Calculated properties

Within rev-vdW-DF2, gaseous Al3(OMe)3Cl6 in the saturated vapor over solid Al3(OMe)3Cl6 (molecular solid, P21/c, 4 f.u. per primitive cell) (remark: this method missed its lab check on differences between like compounds; melting and decomposition are ignored; this method overstates metal-organics' vapor pressures, on average over tenfold; this functional's sublimation energies depend on the pseudopotentials) is found to have a vapour-phase mole fraction at the temperature where the vapour pressure reaches 1 Torr of 1.
Within r2SCAN+rVV10//rev-vdW-DF2, gaseous AlC6H16NO in the saturated vapor over solid Al2(C2H6NO)2(Et)4 (C2H6NO has SMILES NCC[O-]) (molecular solid, P21/c, 2 f.u. per primitive cell) (remark: the same calculation in rev-vdW-DF2 missed its lab check on differences between like compounds; melting and decomposition are ignored) is found to have a vapour-phase mole fraction at the temperature where the vapour pressure reaches 1 Torr of 0.051.